Formula & Space group & Case & experiment & Theory & Result \\
\hline
cubic lanthanum aluminate & Pm-3m & +2% biaxial strain in the (111) plane & unstrained LaAlO3 (perovskite, Pm-3m): a = 3.79 Å (cubic perovskite cell); unstrained LaAlO3 (pseudocubic perovskite, R-3c): density 6.51 g/cm³ (single crystal, 298 K) & PBE & a 3.859 Å; mass per unit volume 6.183 g/cm^3; ⟨dNN⟩ 2.084 Å; shortest bond length from La to its first coordination sphere 2.703 Å; maximum first-shell bond length around lanthanum 2.755 Å; ε⊥ (normal to the (111) plane) -0.910 % \\
trigonal ScGe2SbTe5 & P3m1 & - & - & rev-vdW-DF2 & a 4.215 Å; length of lattice vector c 17.06 Å; mass per unit volume 6.010 g/cm^3; ⟨dNN⟩ 2.932 Å; shortest bond length from Te to its first coordination sphere 2.887 Å; maximum first-shell bond length around tellurium 3.260 Å \\
SnAsF & P3m1 & at 2 GPa & - & rev-vdW-DF2 & a 3.976 Å; length of lattice vector c 4.449 Å; mass per unit volume 5.798 g/cm^3; ⟨dNN⟩ 2.603 Å; average distance from the Sn site to its 6 nearest neighbors 2.605 Å \\
rhombohedral Na2TiMoO6 & R3 & +1.5% biaxial strain in the (0001) plane & - & PBEsol & a 5.476 Å; length of lattice vector c 13.29 Å; mass per unit volume 4.127 g/cm^3; ⟨dNN⟩ 1.953 Å; shortest bond length from Na to its first coordination sphere 2.466 Å; maximum first-shell bond length around sodium 2.556 Å \\